Simulation summary

monoclinic Ag2 Cd1 Ge1 Se1 Te3 in Cm, monoclinic (uniaxially strained by -1% along [100]) was studied in vdW-DF-C09, where its average volume per atom equals 30.5 Å3/atom.
Within MACE-MPA-0 (machine-learned potential), tetragonal Au1 C1 Mn1 Sc2 in P4/mmm, tetragonal (under 6 GPa) (remark: not the ground state) is found to have an average volume per atom of 14.7 Å3/atom.
trigonal B1 Ga2 P3 in P3m1, trigonal (biaxially strained by -0.75% in the (0001) plane) was studied in r²SCAN, where its average volume per atom equals 17.1 Å3/atom.
Within rVV10, trigonal Hf1 Se9 Sn4 Te1 in P3m1, trigonal is found to have an average volume per atom of 27.4 Å3/atom.